1. Nb₄N₃ (space group I4/mmm), Bi diffusion via vacancies, substitutional on the Nb site, paired with V_Nb: DFT (r2SCAN) QB(Bi, TS) from Bader charge analysis 0.15 e, μ(Bi) at the transition state 0 μ_B, saddle-point relaxation volume 10.3 Å^3, nearest bismuth-nitrogen distance at the transition state 2.53 Å, nearest bismuth-niobium distance at the transition state 2.72 Å
2. Bi atom inserted into amorphous W₆₄B₂₀N₁₆, initial guess: largest voids, structure relaxed, mean across sites: DFT (r2SCAN) (remark: a learned potential made the glass) Bader charge of Bi at rest -0.01 e, VB(Bi), relaxed site 21.0 Å^3, local moment on the Bi atom at its resting site 0 μ_B, shortest interatomic distance from Bi after relaxation 2.65 Å
3. ScAl (space group Pm-3m), Bi replacing Al: DFT (r2SCAN) partial charge on bismuth from Bader analysis -1.59 e, Bi magnetic moment 0 μ_B, Ω_rel 12.8 Å^3, closest Bi-Sc contact 2.98 Å, closest Bi-Al contact 3.45 Å